Simulation summary

triclinic AuSeO<sub>3</sub> (P-1, no. 2), (001) slab, terminated by half a layer of Au, with O beneath, from the bulk band edges by r2SCAN+rVV10 → ionisation energy 6.8 eV
tetragonal Sr<sub>5</sub>As<sub>2</sub>OS (P4/mmm, no. 123), (110) slab, terminated by half a layer of Sr, with Sr<sub>3</sub>As<sub>2</sub>OS beneath, from the bulk band edges by r2SCAN+rVV10 → ionisation energy 2.4 eV
monoclinic BaIn<sub>2</sub>As<sub>2</sub> (P2/m, no. 10), (001) slab, Ba-terminated, with In beneath, from the bulk band edges by r2SCAN+rVV10 → ionisation energy 3.4 eV
monoclinic PbZr<sub>3</sub>O<sub>7</sub> (P2<sub>1</sub>/m, no. 11), (100) slab, O-terminated, with ZrO beneath, from the bulk band edges by r2SCAN → ionisation energy 5.9 eV
AgCuZnSiTe4 (I-4), (110) surface, ending in half a plane of AgCuTe2 over Te, from the bulk band edges by r2SCAN+rVV10 → ionisation energy 5.1 eV
MgGaMoO4 (Imma), (001) surface, ending in Ga over Mo2O4, from the bulk band edges by HSE06 → ionisation energy 5.3 eV
monoclinic lutetium dititanate (Lu<sub>2</sub>Ti<sub>2</sub>O<sub>7</sub>) (C2/m, no. 12), (110) slab, O-terminated, with O and Lu beneath, from the bulk band edges by HSE06 → ionisation energy 8.3 eV
hexagonal La<sub>3</sub>NiAlS<sub>7</sub> (P6<sub>3</sub>, no. 173), (10-10) slab, S-terminated, with LaS beneath, from the bulk band edges by r2SCAN → ionisation energy 5.6 eV
rhombohedral FeAlF<sub>6</sub> (R-3, no. 148), (01-12) slab, F-terminated, with 2 F beneath, from the bulk band edges by HSE06 → ionisation energy 12.8 eV
cubic dibismuth tricarbonate (Bi<sub>2</sub>(CO<sub>3</sub>)<sub>3</sub>) (I2<sub>1</sub>3, no. 199), (111) slab, terminated by 3 O, with 3 O and BiC<sub>3</sub>O<sub>3</sub> beneath, from the bulk band edges by HSE06 → ionisation energy 8.1 eV
hexagonal Cs<sub>3</sub>Cr<sub>2</sub>Br<sub>9</sub> (P6<sub>3</sub>/mmc, no. 194), (10-10) slab, terminated by half a layer of Cs, with Br beneath, from the bulk band edges by HSE06 → ionisation energy 6.5 eV
orthorhombic lithium dihydrogen phosphite (LiH<sub>2</sub>PO<sub>3</sub>) (Pna2<sub>1</sub>, no. 33), (100) slab, O-terminated, with Li beneath, from the bulk band edges by HSE06 → ionisation energy 8.3 eV
tetragonal Ba<sub>2</sub>Sr<sub>2</sub>Bi<sub>2</sub>O (I4/mmm, no. 139), (100) slab, Ba<sub>2</sub>Sr<sub>2</sub>Bi<sub>2</sub>O-terminated, with Ba<sub>2</sub>Sr<sub>2</sub>Bi<sub>2</sub>O beneath, from the bulk band edges by r2SCAN+rVV10 → ionisation energy 3.3 eV
hexagonal trisodium bismuthide (P6<sub>3</sub>/mmc, no. 194), (10-10) slab, terminated by half a layer of Na, with Na<sub>2</sub>Bi beneath, from the bulk band edges by r2SCAN+rVV10 → ionisation energy 2.9 eV
C12H12BN8Tl (P-1), (-111) surface, ending in N (out of C2N2H) over H (out of C2H), CH (out of CH2), C, H, H (out of CH2), 2 H, 2 C (out of C2H), C2NH (out of C2N2H) and N, from the bulk band edges by r2SCAN+rVV10 → ionisation energy 6.5 eV
monoclinic NaSbS2 (C2/c), (110) surface, ending in Na over S, from the bulk band edges by r2SCAN → ionisation energy 4.2 eV